PET-MAD-S 1.6 (machine-learned potential) gives RbCaH₃ (Pm3̄m) (remark: without LO-TO splitting) a top zone-centre optical mode of 1131 cm-1.
r2SCAN predicts that ordered CuIn₀.₅Al₀.₅Te₂ (I4̄) (remark: without LO-TO splitting) has a top zone-centre optical mode of 298 cm-1.
In the lab, unstrained MgTe (phase not stated) shows a zone-centre TO phonon of 235 cm⁻¹ (300 K, Raman spectroscopy). r2SCAN gives zinc-blende MgTe (-2% uniaxial strain along [110]) (remark: without LO-TO splitting) a top zone-centre optical mode of 243 cm-1.
r2SCAN gives CaZrP₂O₈ (P3̄m1) (remark: without LO-TO splitting) a top zone-centre optical mode of 1217 cm-1.